Computed values

Compound & Case & Functional & RPBE adsorption energy of C [eV] & RPBE adsorption energy of O [eV] & RPBE adsorption energy difference E_ads(C) − E_ads(O) [eV] \\
\hline
D022 WNi3(112) surface & slab: large & RPBE & 2.13 & -1.21 & 3.33 \\